Calculated properties

Cu–S bond scission on electron attachment to gas-phase CuS giving Cu⁻ and neutral S | ωB97M-V//ωB97X-D3(BJ) (remark: not checked against measurements) | thermodynamic energy threshold E_thr at 0 K: 1.87 eV
Cl⁻ + Ag(NH3)⁺ ion-pair channel of gas-phase AgCl(NH3) under electron impact | CCSD(T)//ωB97X-D3(BJ) (remark: not checked against measurements) | thermodynamic energy threshold E_thr at 0 K: 6.53 eV
dissociative electron capture by gaseous SnCl2(OH) to form the SnCl2⁻ anion and neutral OH | ωB97M-V//ωB97X-D3(BJ) (remark: not checked against measurements) | thermodynamic energy threshold E_thr at 0 K: 0.24 eV
gas-phase dissociative electron attachment e⁻ + SiMeI → SiMe + I⁻ | CCSD(T)//ωB97X-D3(BJ) (remark: not checked against measurements) | thermodynamic energy threshold E_thr at 0 K: 0.07 eV
V–Br bond scission on electron attachment to gas-phase VBr giving V⁻ and neutral Br | r2SCAN-D4//ωB97X-D3(BJ) (remark: not checked against measurements; includes a large, rough spin-orbit shift) | thermodynamic energy threshold E_thr at 0 K: 3.44 eV
the gas-phase dissociative electron attachment e⁻ + SiCl3(NSi2H6) → SiCl2(NSi2H6) + Cl⁻ | PBE0-D3(BJ)//ωB97X-D3(BJ) (remark: not checked against measurements) | thermodynamic energy threshold E_thr at 0 K: 1.15 eV
dissociative electron capture by gaseous TaF2(OH) to give TaF(OH) + F⁻ | ωB97M-V//ωB97X-D3(BJ) (remark: not checked against measurements; a ground state's spin is unsure) | thermodynamic energy threshold E_thr at 0 K: 3.44 eV
the gas-phase dissociative ionization e⁻ + AlMe(OiPr) → Al(OiPr)⁺ + CH3 + 2 e⁻ | ωB97M-V//ωB97X-D3(BJ) (remark: not checked against measurements) | thermodynamic energy threshold E_thr at 0 K: 9.91 eV
gas-phase ion-pair formation e⁻ + HfCl3(NEtMe) → HfCl2(NEtMe)⁺ (rearranged) + Cl⁻ + e⁻ | B2GP-PLYP-D3(BJ)//ωB97X-D3(BJ) (remark: not checked against measurements) | thermodynamic energy threshold E_thr at 0 K: 8.24 eV
gas-phase dissociative ionization e⁻ + ZnMe(SMe) → ZnMe + SMe⁺ + 2 e⁻ | CCSD(T)//ωB97X-D3(BJ) (remark: not checked against measurements) | thermodynamic energy threshold E_thr at 0 K: 12.70 eV
gas-phase dissociative ionization e⁻ + ZnEt2(NH3) → ZnEt(NH3)⁺ + C2H5 + 2 e⁻ | PBE0-D3(BJ)//ωB97X-D3(BJ) (remark: not checked against measurements) | thermodynamic energy threshold E_thr at 0 K: 7.68 eV
the gas-phase ion-pair formation e⁻ + FeF3 → FeF2⁺ + F⁻ + e⁻ | PBE0-D3(BJ)//ωB97X-D3(BJ) (remark: not checked against measurements) | thermodynamic energy threshold E_thr at 0 K: 10.97 eV
reaction TiCl(OH)3(g) + e⁻ → Ti(OH)3⁻(g) + Cl(g) | PBE0-D3(BJ)//ωB97X-D3(BJ) (remark: not checked against measurements) | thermodynamic energy threshold E_thr at 0 K: 4.13 eV
the gas-phase dissociative ionization e⁻ + HfCp(OH)2 → HfCp(OH)⁺ + OH + 2 e⁻ | r2SCAN-D4//ωB97X-D3(BJ) (remark: not checked against measurements) | thermodynamic energy threshold E_thr at 0 K: 11.54 eV
gas-phase dissociative ionization e⁻ + CMe4 → tBu + CH3⁺ + 2 e⁻, parent molecule: neopentane | B2GP-PLYP-D3(BJ)//ωB97X-D3(BJ) (remark: this method's mean absolute error is over its lab check's limit) | thermodynamic energy threshold E_thr at 0 K: 13.33 eV
gas-phase dissociative ionization e⁻ + BMe2(NH2) → BMe2 + NH2⁺ + 2 e⁻ | PBE0-D3(BJ)//ωB97X-D3(BJ) (remark: not checked against measurements) | thermodynamic energy threshold E_thr at 0 K: 16.76 eV